First-principles data

DFT (r2SCAN) gives Er(OH)3(10-10) (space group P6_3/m) (O-terminated, with 2 H beneath, from the bulk band edges) (remark: 4f levels left out) an electron affinity of 1.4 eV.